Computed values

HSEsol predicts that CSi2O6 (C222) has a calculated band gap of 7.85 eV. mBJ gives YLuAl2O6 (#164) ((10-10) in-plane biaxial strain of +2%) a calculated band gap of 5.46 eV.